tetragonal ZrAsTe (P4/nmm) / anisotropic Eliashberg theory in r2SCAN (remark: relaxed again to a c axis 7% longer than its try's) / Tc within anisotropic Migdal-Eliashberg theory at the r2SCAN level: 0.0 K
TbAl (Pm-3m) / anisotropic Eliashberg theory in r2SCAN / Tc within anisotropic Migdal-Eliashberg theory at the r2SCAN level: 0.0 K
Zr3In (Pm-3m) / anisotropic Eliashberg theory in r2SCAN / Tc within anisotropic Migdal-Eliashberg theory at the r2SCAN level: 0.5 K
rhombohedral ScZrN2 (R-3m) / anisotropic Eliashberg theory in r2SCAN / Tc within anisotropic Migdal-Eliashberg theory at the r2SCAN level: 3.5 K
orthorhombic SrCa3Al3Si5 (Pmm2) / anisotropic Eliashberg theory in r2SCAN / Tc within anisotropic Migdal-Eliashberg theory at the r2SCAN level: 5.1 K
Sm3Bi4 (P4/nmm) / anisotropic Eliashberg theory in r2SCAN / Tc within anisotropic Migdal-Eliashberg theory at the r2SCAN level: 6.2 K
orthorhombic Pr2GaAl2Ge (Pmm2) / anisotropic Eliashberg theory in r2SCAN / Tc within anisotropic Migdal-Eliashberg theory at the r2SCAN level: 0.2 K
hexagonal TmGaAl (P-6m2) / anisotropic Eliashberg theory in r2SCAN / Tc within anisotropic Migdal-Eliashberg theory at the r2SCAN level: 0.4 K
cubic Ho4Sb3 (I-43d) / anisotropic Eliashberg theory in r2SCAN / Tc within anisotropic Migdal-Eliashberg theory at the r2SCAN level: 1.6 K
trigonal Sc6O5N (P-3m1) / anisotropic Eliashberg theory in r2SCAN / Tc within anisotropic Migdal-Eliashberg theory at the r2SCAN level: 14.8 K
hexagonal ZrTaB4 (P6/mmm) / anisotropic Eliashberg theory in r2SCAN / Tc within anisotropic Migdal-Eliashberg theory at the r2SCAN level: 0.6 K
tetragonal ScGeTe (P4/nmm) / anisotropic Eliashberg theory in r2SCAN / Tc within anisotropic Migdal-Eliashberg theory at the r2SCAN level: 4.8 K
orthorhombic YZn10Al2 (Fmmm) / anisotropic Eliashberg theory in r2SCAN / Tc within anisotropic Migdal-Eliashberg theory at the r2SCAN level: 0.2 K
rhombohedral Zr2Se3 (R-3) / anisotropic Eliashberg theory in r2SCAN / Tc within anisotropic Migdal-Eliashberg theory at the r2SCAN level: 1.2 K
Sc4SiTe3 (P2/c) / anisotropic Eliashberg theory in r2SCAN / Tc within anisotropic Migdal-Eliashberg theory at the r2SCAN level: 0.0 K
hexagonal Be2Al (P6_3/mmc) / anisotropic Eliashberg theory in r2SCAN / Tc within anisotropic Migdal-Eliashberg theory at the r2SCAN level: 7.3 K